| compound | symmetry | case | method | remark | result |
|---|---|---|---|---|---|
| AlN | - | Sb_N defect, overall spin moment 0 μB when the defect charge is 0, 1 μB when it is -1 | HISS | such barriers missed their lab check, and real ones can be far lower | classical electron capture barrier at charge 0 from the configuration coordinate diagram 0.15 eV |
| BN | F-43m | N_i defect, overall spin moment 2 μB when the defect charge is +1, 1 μB when it is 0 | r2SCAN meta-GGA | the carrier changes its orbital on the way; such barriers missed their lab check, and real ones can be far lower | classical hole capture barrier at charge 0 from the configuration coordinate diagram 0.23 eV; Eb (Marcus), hole capture, q = 0 0.18 eV |
| monoclinic Ga2O3 | - | Al_Ga–v_O pair, mean bond lengths 2.00 Å to the 6 O neighbours of the Ga site and 1.87 Å to the 3 Ga neighbours of the O site, net magnetization 1 μB at charge +1 and 0 μB at charge 0, metastable configuration of charge +1 | DD-r2SCAN | one charge is never the lowest (negative U); the pair isn't bound at some charges; the host also self-traps holes; such barriers missed their lab check, and real ones can be far lower | classical hole capture barrier at charge 0 from the configuration coordinate diagram 0.55 eV; Eb (Marcus), hole capture, q = 0 0.32 eV |
| MgO | - | Cr_Mg defect, overall spin moment 2 μB when the defect charge is +2, 3 μB when it is +1 | HISS | the carrier changes its orbital on the way; from an extrapolated curve; such barriers missed their lab check, and real ones can be far lower | classical hole capture barrier at charge +1 from the configuration coordinate diagram 0.06 eV |
| 4H-SiC | P6_3mc | B_C–v_Si pair, at h-C and h-Si lattice sites, total magnetization 0 μB for q = +1 and 1 μB for q = 0 | DD-r2SCAN | one charge is never the lowest (negative U); the same atoms are lower as another defect; the spin is unsure; it has rearranged away from the named sites; the carrier changes its orbital on the way; from an extrapolated curve; such barriers missed their lab check, and real ones can be far lower | classical electron capture barrier at charge +1 from the configuration coordinate diagram 0.16 eV |
| wurtzite ZnO | P63mc | Cr on Zn's site, net spin 2 μB at charge +2 and 3 μB at charge +1 | r2SCAN meta-GGA | such barriers missed their lab check, and real ones can be far lower | classical hole capture barrier at charge +1 from the configuration coordinate diagram 0.00 eV |
| sapphire (Al2O3) | - | F_O defect, overall spin moment 0 μB when the defect charge is +1, 1 μB when it is 0 | r2SCAN meta-GGA | one charge is never the lowest (negative U); one charge would lose its carrier to a band; from an extrapolated curve; such barriers missed their lab check, and real ones can be far lower | classical electron capture barrier at charge +1 from the configuration coordinate diagram 0.61 eV; Marcus barrier for conduction-band electron capture by the +1 charge state 0.63 eV |
| α-quartz SiO2 | - | C_Si–Ge_Si pair, overall spin moment 1 μB when the defect charge is -1, 0 μB when it is -2 | r2SCAN meta-GGA | one charge is never the lowest (negative U); the same atoms are lower as another defect; such barriers missed their lab check, and real ones can be far lower | classical electron capture barrier at charge -1 from the configuration coordinate diagram 0.05 eV; Marcus barrier for conduction-band electron capture by the -1 charge state 0.04 eV; Eb (Marcus), hole capture, q = -2 1.86 eV |